Task: estimate the DFT-PBEsol result for tetragonal RbInHf2O6 (space group #123).
Answer: heat of formation -2.62 eV/atom

Task: estimate the DFT-PBEsol result for Na2Li4Ac2BiSb3 (space group Cm).
Answer: heat of formation -0.81 eV/atom

Task: estimate the DFT (LDA) result for U2Ru2Ga (space group P4/mbm).
Answer: heat of formation -0.17 eV/atom

Q: What does DFT-PBEsol give for orthorhombic TaPt3 (space group #59)?
A: The heat of formation is -0.74 eV/atom.

Task: estimate the AM05 result for monoclinic CaSF (space group #12).
Answer: heat of formation -2.68 eV/atom

Q: What does DFT-HSE06 give for cubic BaSrBiSbO6 (space group #216)?
A: The heat of formation is -2.04 eV/atom.

Task: estimate the DFT (LDA) result for monoclinic ZrWSn2S8 (space group #12) (remark: doubtful: it includes the strain energy of another functional's geometry).
Answer: heat of formation -0.76 eV/atom

Task: estimate the SevenNet-l3i5 (machine-learned potential) result for ErLa2O4Cl (space group P4/mmm) (remark: not the ground state).
Answer: heat of formation -3.28 eV/atom

Q: What does DFT-r2SCAN give for orthorhombic Zr6TiV3Ag2 (space group #63) (remark: not the ground state; doubtful)?
A: The heat of formation is -0.01 eV/atom.

Q: What does DFT-HSE06 give for cubic LaMn2 (space group #227) (remark: not the ground state; doubtful)?
A: The heat of formation is 0.14 eV/atom.

Task: estimate the RPA@r2SCAN result for orthorhombic TaRuCoPt (space group #47).
Answer: heat of formation -0.44 eV/atom

Task: estimate the DFT-HSE06 result for tetragonal ordered Mg0.5Zn0.5S0.25Se0.75 (space group #113).
Answer: heat of formation -1.16 eV/atom

Task: estimate the DFT-HSE06 result for cubic Y3AlN (space group #221) (remark: doubtful: it includes the strain energy of another functional's geometry).
Answer: heat of formation -1.06 eV/atom

Task: estimate the r2SCAN+D3(BJ)-ATM result for rhombohedral ordered WS1.5Se0.5 (space group #160) (R3m atomic arrangement with 5% mixed pairs).
Answer: heat of formation -0.89 eV/atom

Q: What does r2SCAN+rVV10 give for tetragonal CaCo2Sn2 (space group #139)?
A: The heat of formation is -0.11 eV/atom.

Q: What does rev-vdW-DF2 give for orthorhombic ScSe3 (space group #63)?
A: The heat of formation is -1.06 eV/atom.

Q: What does rVV10 give for orthorhombic NOF (nitrosyl fluoride) (space group #19)?
A: The heat of formation is -0.56 eV/atom.

Task: estimate the RPA@PBEsol result for cubic Ru3Si (space group #225) (remark: doubtful: it includes the strain energy of another functional's geometry).
Answer: heat of formation 0.04 eV/atom

Task: estimate the DFT-PBEsol result for monoclinic ordered Rb1.5K0.5CuP (space group #6).
Answer: heat of formation -0.29 eV/atom

Task: estimate the GAM result for tetragonal La4SbS7 (space group #115) (remark: doubtful: it includes the strain energy of another functional's geometry).
Answer: heat of formation -1.37 eV/atom

Q: What does DFT-r2SCAN give for cubic Sc2Sn2O7 (space group #227)?
A: The heat of formation is -2.69 eV/atom.

Q: What does DFT-r2SCAN give for monoclinic SrW2O6 (space group #12)?
A: The heat of formation is -2.57 eV/atom.

Task: estimate the DFT-HSE06 result for rhombohedral ordered Mg0.5Zn0.5S0.75Te0.25 (space group #160).
Answer: heat of formation -1.03 eV/atom

Q: What does DFT-HSE06 give for trigonal Ti2CoNi2Si4 (space group #164)?
A: The heat of formation is -0.50 eV/atom.

Q: What does DFT (LDA) give for tetragonal Y3Si2C2 (space group #139)?
A: The heat of formation is -0.55 eV/atom.

Q: What does SevenNet-l3i5 (machine-learned potential) give for orthorhombic ordered Zn0.5Hg0.5S0.75Te0.25 (space group #47)?
A: The heat of formation is -0.11 eV/atom.

Task: estimate the PET-OMat-S (machine-learned potential) result for tetragonal Hf2IrPtCu2Al2 (space group #115).
Answer: heat of formation -0.71 eV/atom

Q: What does DFT-HSE06 give for tetragonal La3Mg4Lu (space group #123)?
A: The heat of formation is -0.13 eV/atom.

Task: estimate the DFT-PBEsol result for tetragonal Co2PdNi9 (space group #123).
Answer: heat of formation 0.01 eV/atom

Q: What does DFT-PBEsol give for cubic Mo4Cu3O12 (space group #204)?
A: The heat of formation is -1.65 eV/atom.

Q: What does HSE06+D3(BJ) give for trigonal Sc3TeS2 (space group #164) (remark: doubtful: it includes the strain energy of another functional's geometry)?
A: The heat of formation is -1.68 eV/atom.

Task: estimate the RPA@r2SCAN result for tetragonal ordered Ba0.5Ca0.5O (space group #123).
Answer: heat of formation -2.82 eV/atom